Formula & Space group & System & Theory & Remark & Surface energy per unit area [J m-2] \\
\hline
Fe13Co3(100) surface & P4/mmm & - & DFT (r2SCAN) & - & 2.65 \\
stannite Cu2ZnSiTe4 & I-42m & (103) surface & DFT (r2SCAN) & - & 0.44 \\
Ta2NiSe7 & C2/m & (40-1) surface, no spin & r²SCAN+rVV10 & - & 0.30 \\
BaSr2Au2(102) surface & P2_1/m & - & DFT (r2SCAN) & - & 0.46 \\
BaPtSi & P213 & (201) surface & DFT (r2SCAN) & - & 1.00 \\
Sc4ZrO(11-1) surface & C2/c & - & DFT (r2SCAN) & - & 1.52 \\
Y7Rh3(0001) surface & P6_3mc & - & DFT (r2SCAN) & - & 1.07 \\
perovskite TmVO3(001) surface & - & - & DFT (r2SCAN) & - & 1.76 \\
LiSrAs(102) surface & Pnma & - & r²SCAN+rVV10 & - & 0.88 \\
InSn2S4(310) surface & Cmmm & - & r²SCAN+rVV10 & - & 0.28 \\
Ca3ZnTe4 & P-43m & (110) surface & r²SCAN+rVV10 & - & 0.42 \\
double perovskite Sr2YSbO6(11-3) surface & - & - & DFT (r2SCAN) & - & 1.35 \\
monoclinic lanthanum niobate(010) surface & - & - & r²SCAN+rVV10 & - & 0.87 \\
CaZnSe2(101) surface & Pmn2_1 & - & r²SCAN+rVV10 & - & 0.59 \\
Zn4TeSe2S(001) surface & I-42m & - & DFT (r2SCAN) & - & 0.56 \\
PbLa2S4 & I-42d & (100) surface & r²SCAN+rVV10 & - & 0.67 \\
AgZnGaTe3(310) surface & C222_1 & - & r²SCAN+rVV10 & - & 0.41 \\
LiNb2O5(100) surface & Cmcm & - & DFT (r2SCAN) & - & 0.84 \\
Lu2Sn2O7 & Fd-3m & (211) surface & DFT (r2SCAN) & may be polar & 1.92 \\
Mg5Al2Te8(111) surface & I-4m2 & - & DFT (r2SCAN) & perhaps lowered by a distortion & 0.41 \\
LiCu2TaSe4(001) surface & P-42m & - & DFT (r2SCAN) & - & 0.26 \\
Magnéli phase tetravanadium heptoxide(120) surface & - & - & DFT (r2SCAN) & - & 1.12 \\
K3AsSe3 & P213 & (110) surface & r²SCAN+rVV10 & - & 0.32 \\
Co2Al(0001) surface & P-3m1 & - & DFT (r2SCAN) & - & 2.44 \\
Ga6SnTe10(111) surface & C2 & - & r²SCAN+rVV10 & - & 0.27 \\
Pd2InGa(0001) surface & P6_3/mmc & - & DFT (r2SCAN) & - & 1.18 \\
G-phase Sc6Ni16Ge7(311) surface & - & - & DFT (r2SCAN) & - & 1.99 \\
Hf2Pd3Zn(0001) surface & P-3m1 & - & DFT (r2SCAN) & - & 1.35 \\
LiTiGa6 & P4/mmm & (112) surface & DFT (r2SCAN) & - & 0.60 \\
AgCuAl2S4(110) surface & I-4 & - & r²SCAN+rVV10 & - & 0.96 \\
Y2Ga & Pnma & (210) surface & r²SCAN+rVV10 & - & 1.20 \\
W2NiB2 & Immm & (011) surface, no spin & DFT (r2SCAN) & - & 3.64 \\